When an Al monovacancy (V(Al)) in alpha-Al₂O₃ (charge 0, spin 3/2, about C3 symmetry, nucleus: Al with 6 O at 1.86 to 1.97 Å, 3.0 Å from the atom with the most spin, mean of 3 alike) is calculated with HSE (remark: the ground state is unsure), the quadrupole coupling constant CQ(²⁷Al) is 1.39 MHz, the nuclear quadrupole coupling asymmetry η is 0.29, the local spin population from Voronoi analysis is -0.002 electrons and the p-orbital spin population in the atom's PAW sphere is -0.001 electrons.
We ran HSE on a nitrogen–aluminum divacancy (V(N)–V(Al)) in 2H-AlN (charge +3, spin 3/2, about Cs symmetry, nucleus: Al with 4 N at 1.87 to 1.89 Å, 1.89 Å from the atom with the most spin, mean of 2 alike, the higher in isotropic coupling's size of 2 such) (remark: a state with opposed spins is lower; the ground state is unsure) and found that its quadrupole coupling constant CQ(²⁷Al) is 4.16 MHz, its nuclear quadrupole coupling asymmetry η is 0.32, its local spin population from Voronoi analysis is -0.001 electrons, its s-orbital spin population in the atom's PAW sphere is -0.003 electrons, its p-orbital spin population in the atom's PAW sphere is -0.006 electrons and its d-projected spin magnetization within the atom's PAW sphere is 0.004 electrons.
When the N-Al pair (N(O)–Al(Ga)) in GaInO₄Zn (space group P2/m, #10) (Ga and Zn ordered in rows, charge +2, spin 1/2, on the O site with 2 Ga and 2 Zn at a mean 1.99 Å, about Cs symmetry, nucleus: Al with 4 O at 1.76 to 2.04 Å and 1 N at 1.85 Å, part of the defect, 1.85 Å from the atom with the most spin) is calculated with DD-PBE0 on HSE06 geometries (remark: the sign means little, as η is near 1), the quadrupole coupling constant CQ(²⁷Al) is 6.81 MHz.
When an Al substitutional on Hf (Al(Hf)) in monoclinic HfO₂ (charge +1, spin 1, about C1 symmetry, nucleus: Al with 6 O at 1.84 to 2.10 Å, part of the defect, 2.1 Å from the atom with the most spin) is calculated with PBEsol on HSE06 geometries (remark: a lower, rearranged state exists), the quadrupole coupling constant CQ(²⁷Al) is 5.24 MHz and the local spin population from Voronoi analysis is -0.008 electrons.
When Al on Ga's site next to interstitial N in wurtzite GaN (space group P63mc) (charge +2, spin 1/2, about C1 symmetry, nucleus: Al with 4 N at 1.84 to 1.91 Å, part of the defect, 1.91 Å from the atom with the most spin) is calculated with DD-PBE0 on HSE06 geometries, the quadrupole coupling constant CQ(²⁷Al) is 19.3 MHz and the local spin population from Voronoi analysis is 0.013 electrons.